DFT-LDA run on Co2Ru (0001) surface (space group P-3m1), 6.2 Å film finished: DOS within ~0.2 eV of EF = 1.613 states/eV per atom, spin polarization around the Fermi energy = -21.84 %, maximum spin magnetic moment on a single atom = 1.246 μB
DFT-LDA run on GaIn3Se3S (space group Pm), 2D sheet, 1 layer (remark: doubtful) finished: valence band maximum below the vacuum level = 6.21 eV
PBE+D3(BJ) run on CdHg3Br8 (space group Pmm2) finished: E_form = -0.72 eV/atom
GGA-PBE run on CdHf2 (001) surface (space group I4/mmm), 13.7 Å film finished: DOS within ~0.2 eV of EF = 1.183 states/eV per atom